With HSE06, we obtain for Mn replacing Cu (Mn_{Cu}) in CuNiRu2 (P4/mmm, tetragonal) (1 in 9) a spin polarisation in the vicinity of the Fermi level of 18.13 % and a maximum spin magnetic moment on a single atom of 4.053 μ_B.

With r2SCAN, we obtain for Fe replacing Nb (Fe_{Nb}) in NbO6Ta2 (P42/mnm, tetragonal) (1 in 4) (remark: doubtful) a spin polarisation in the vicinity of the Fermi level of -29.11 % and a net spin magnetic moment per cell of 2.236 μ_B.

Calculations on the (110) surface of Co3Al2Si (P4/mmm) (5.9 Å film) with r2SCAN (remark: doubtful) yield a spin polarisation in the vicinity of the Fermi level of -18.83 % and a maximum spin magnetic moment on a single atom of 1.210 μ_B.

With v2-sregTM, we obtain for Lu replacing Nb (Lu_{Nb}) in cubic Laves phase Co2Nb (1 in 8) a spin polarisation in the vicinity of the Fermi level of -6.88 % and a maximum spin magnetic moment on a single atom of 1.287 μ_B.

With PBEsol, we obtain for a (11-20)-oriented surface of CoCu5Ni2 (R3m, rhombohedral) (3.7 Å film) a spin polarisation in the vicinity of the Fermi level of -68.18 % and a maximum spin magnetic moment on a single atom of 1.926 μ_B.

With r2SCAN, we obtain for a (101)-oriented surface of CaFe2Si2 (I4/mmm, tetragonal) (3.6 Å film) (remark: doubtful) a spin polarisation in the vicinity of the Fermi level of 15.13 %.

Calculations on Ni3In (P63/mmc) with HSE03 (remark: doubtful: the average over energy may be far from the value at the Fermi level itself, and can even change the other way) yield a spin polarisation in the vicinity of the Fermi level of -36.73 %.

With PBEsol, we obtain for S replacing O (S_{O}) in corundum-type O3V2 (R-3c, rhombohedral) (1 in 24) (remark: doubtful: the cells may be in different spin or electronic states, so their differences needn't come from the stated change) a spin polarisation in the vicinity of the Fermi level of 23.89 % and a net spin magnetic moment per cell of 14.97 μ_B.

Calculations on Te replacing As (Te_{As}) in AsBaMn2P (I4mm, tetragonal) (1 in 5) with BEEF-vdW yield a spin polarisation in the vicinity of the Fermi level of -17.51 %, a net spin magnetic moment per cell of 38.26 μ_B and a maximum spin magnetic moment on a single atom of 3.637 μ_B.

Calculations on Ir replacing Rh (Ir_{Rh}) in F6LiRh (R-3, rhombohedral) (1 in 4) with r2SCAN yield a spin polarisation in the vicinity of the Fermi level of -98.66 %, a net spin magnetic moment per cell of 8 μ_B and a maximum spin magnetic moment on a single atom of 1.452 μ_B.

With r²SCAN+rVV10, we obtain for a (100)-oriented surface of Fe4Pd2Pt3 (C2/m, monoclinic) (8.0 Å film) (remark: doubtful) a spin polarisation in the vicinity of the Fermi level of -61.19 %.

With optB88-vdW, we obtain for Ge replacing Al (Ge_{Al}) in L21 AlCo2Nb (1 in 8) (remark: doubtful: the average over energy may be far from the value at the Fermi level itself, and can even change the other way) a spin polarisation in the vicinity of the Fermi level of -5.43 %.

Calculations on O substituting for S in Ni5GeS2 (I4/mmm) (1 in 8) with r2SCAN yield a spin polarisation in the vicinity of the Fermi level of 2.38 % and a maximum spin magnetic moment on a single atom of 0.469 μ_B.

With SOGGA, we obtain for a (0001) film of Pd3Ni (about 9 Å thick, with Pt for the outermost Pd) a spin polarisation in the vicinity of the Fermi level of -58.41 % and a maximum spin magnetic moment on a single atom of 0.915 μ_B.

With r2SCAN, we obtain for Zn replacing Co (Zn_{Co}) (site 2 of 3) in Co4MoNb (P-6m2, hexagonal) (1 in 24) a spin polarisation in the vicinity of the Fermi level of -32.33 %, a net spin magnetic moment per cell of 42.01 μ_B and a maximum spin magnetic moment on a single atom of 1.822 μ_B.

With r2SCAN, we obtain for a (11-20)-oriented surface of Ag2Co2Cu (R3m, rhombohedral) (8.0 Å film) (remark: doubtful) a spin polarisation in the vicinity of the Fermi level of -27.51 %.